{"formula": "CsPbBr₃", "sg": "C2/c, No. 15", "xc": "HSEsol", "theoretical E_gap [eV]": 3.88}
{"formula": "CaYO₂(NO₂)", "sg": "Cm, No. 8", "xc": "HSE", "theoretical E_gap [eV]": 3.78}
{"formula": "LaMnOsO6", "sg": "P312", "xc": "r2SCAN+U", "theoretical E_gap [eV]": 1.16}
{"formula": "CsCaAlF₆", "sg": "F-43m, No. 216", "xc": "HSE", "theoretical E_gap [eV]": 9.48}
{"formula": "KAsF₆", "sg": "R-3, No. 148", "xc": "HSE", "theoretical E_gap [eV]": 8.24}
{"formula": "LiNiCoF₅", "sg": "C2/c, No. 15", "xc": "r2SCAN+U", "theoretical E_gap [eV]": 4.08}
{"formula": "Sb₂OS₂", "sg": "Pccn, No. 56", "xc": "HSE", "theoretical E_gap [eV]": 2.28}
{"formula": "BaClF", "sg": "Pnma, No. 62", "xc": "DD-r2SCANH with spin-orbit coupling", "theoretical E_gap [eV]": 8.98}
{"formula": "NaAgP₂S₆", "sg": "F222, No. 22", "xc": "HSE", "theoretical E_gap [eV]": 2.76}
{"formula": "AuO", "sg": "C2/m, No. 12", "xc": "HSE", "theoretical E_gap [eV]": 0.73}
{"formula": "Na₃AgCu₂O₆", "sg": "P-1, No. 2", "xc": "r2SCAN+rVV10", "theoretical E_gap [eV]": 0.87}
{"formula": "Ba(OH)2·H2O", "sg": "Pmc21", "xc": "HSE", "theoretical E_gap [eV]": 6.16}